First-principles data

## KCr2Te4 in R-3m
r2SCAN+rVV10 results
G: 14 GPa
Young's modulus of elasticity: 36 GPa

## GeSi7 in I-42m
r²SCAN results
G: 67 GPa
Young's modulus of elasticity: 163 GPa

## Y3InN in Pm-3m
r²SCAN results
G: 70 GPa
Young's modulus of elasticity: 167 GPa

## BeZn₂P₆ in Pna2₁
r²SCAN results
G: 52 GPa
Young's modulus of elasticity: 129 GPa

## HfRe₂ in P6₃/mmc
r²SCAN results
G: 79 GPa
Young's modulus of elasticity: 216 GPa

## La2BiSb in P4/mmm
r²SCAN results
G: 31 GPa
Young's modulus of elasticity: 78 GPa

## InGaTeO6 in P321
r²SCAN results
G: 82 GPa
Young's modulus of elasticity: 214 GPa

## Hf3Sn2C2 in R-3m
r²SCAN results
G: 89 GPa
Young's modulus of elasticity: 220 GPa

## La2RuVO6 in P21/c
r²SCAN results
G: 62 GPa
Young's modulus of elasticity: 168 GPa

## Rh₅Cd₂SiB₂ in P4/mbm
LDA results
G: 94 GPa
Young's modulus of elasticity: 250 GPa

## Rb₃Ti₈N₁₂ in P3̄m1
r²SCAN results
G: 37 GPa
Young's modulus of elasticity: 101 GPa

## ScAlTeO6 in P42nm
r2SCAN+rVV10 results
G: 115 GPa
Young's modulus of elasticity: 291 GPa